| formula | symmetry | system | functional | remark | ²⁷Al nuclear quadrupole coupling constant (NQCC) [MHz] | atomic spin population (Voronoi partitioning) [electrons] |
|---|---|---|---|---|---|---|
| AlN | - | H–Ca defect pair (Hᵢ–Ca_Al), charge -1, spin 1/2, about Cs symmetry, nucleus: Al with 4 N at 1.85 to 1.94 Å and 1 H at 2.00 Å, 2.0 Å from the atom with the most spin, mean of 2 alike | PBEsol on HSE06 geometries | this charge is never the stable one | 2.22 | 0.005 |
| alpha-Al₂O₃ | #167 | Mg–Mg defect pair (Mg_Al–Mg_Al), charge -1, spin 1/2, about C1 symmetry, nucleus: Al with 6 O at 1.83 to 1.95 Å, 1.95 Å from the atom with the most spin | PBEsol on HSE06 geometries | - | 2.65 | -0.003 |